Formula, Space group, System, Theory, Result, lab value
ZrPtNi2Si4, Pm, at 16 GPa, GGA-PBEsol, density 8.373 g/cm³; mean distance to the nearest neighbour 2.308 Å; shortest distance from Ni to its first shell of neighbours 2.077 Å; longest distance from Ni to its first shell of neighbours 2.971 Å; change in volume -8.612 %, -
aluminum tantalate, P2/c, -, GGA-PBEsol, density 7.477 g/cm³; mean distance to the nearest neighbour 1.901 Å; lattice constant a 4.529 Å; lattice constant b 5.457 Å; lattice constant c 4.888 Å; β of the conventional cell 91.40 °, "AlTaO4 (alumotantite, Pbcn): density 7.47 g/cm³"
B1 lead telluride, -, -, GGA-PBEsol, density 8.314 g/cm³; mean distance to the nearest neighbour 3.222 Å; lattice constant a 6.443 Å; mean distance from the Te site to its 6 nearest neighbours 3.222 Å, "density 8.16 g/cm³ (given as specific gravity), a = 6.462 Å (cubic, 299 K)"
AlBNAs, Pmm2, -, PBE+D3(BJ), density 3.982 g/cm³; mean distance to the nearest neighbour 1.703 Å; lattice constant a 2.715 Å; lattice constant b 5.341 Å; lattice constant c 7.287 Å; mean distance from the As site to its first shell of neighbours 2.108 Å, -
copper, -, -, GGA-PBE, density 8.811 g/cm³; mean distance to the nearest neighbour 2.568 Å; lattice constant a 3.632 Å; mean distance from the Cu site to its 12 nearest neighbours 2.568 Å, "density 8.89 g/cm³ (rolled), a = 3.615 Å (fcc, precise measurement)"
MoAg, R-3m, -, GGA-PBEsol, density 10.69 g/cm³; mean distance to the nearest neighbour 2.738 Å; lattice constant a 2.738 Å; lattice constant c 14.63 Å; shortest distance from Mo to another atom 2.738 Å, -
cubic perovskite potassium zinc fluoride, Pm-3m, -, GGA-PBE, density 3.827 g/cm³; mean distance to the nearest neighbour 2.232 Å; lattice constant a 4.122 Å; mean distance from the Zn site to its 6 nearest neighbours 2.061 Å, "density 4.024 g/cm³ (cubic perovskite, 295 K, X-ray density), a = 4.05 Å"
HfSnO4, P-4m2, -, GGA-PBE, density 8.565 g/cm³; mean distance to the nearest neighbour 2.051 Å; lattice constant a 3.597 Å; lattice constant c 5.413 Å; mean distance from the Sn site to its 4 nearest neighbours 2.060 Å, -